Calculated properties

α-tellurium dioxide, +3% biaxial (001) strain at constant perpendicular cell length
functional: LAK
onset of strong absorption (10 per μm): 3.865 eV
reflectance at 589 nm: 15.26 %
refractive index at 589 nm: 2.282
extinction coefficient at 589 nm: 0.000
refractive index at 193 nm: 1.828
extinction coefficient at 193 nm: 1.345
expt.: unstrained TeO2 (P41212): refractive index = 2.26 (at 633 nm)

LaY$_5$Sc$_2$O$_{12}$ (P1, No. 1), 9 GPa
functional: DFT (r2SCAN)
onset of strong absorption (10 per μm): 5.541 eV
reflectance at 589 nm: 11.58 %
refractive index at 589 nm: 2.032
extinction coefficient at 589 nm: 0.000
refractive index at 193 nm: 2.738
extinction coefficient at 193 nm: 0.687

ordered Sc$_{0.5}$Ga$_{0.5}$N (P-3m1, No. 164)
functional: DFT-PBEsol
onset of strong absorption (10 per μm): 1.954 eV
reflectance at 589 nm: 32.30 %
refractive index at 589 nm: 3.532
extinction coefficient at 589 nm: 0.574
refractive index at 193 nm: 2.588
extinction coefficient at 193 nm: 2.125

TlAlPo$_2$ (I4/mcm, No. 140)
functional: hybrid DFT (HSE06)
onset of strong absorption (10 per μm): 1.930 eV
reflectance at 589 nm: 38.19 %
refractive index at 589 nm: 4.082
extinction coefficient at 589 nm: 0.768
refractive index at 193 nm: 1.375
extinction coefficient at 193 nm: 2.288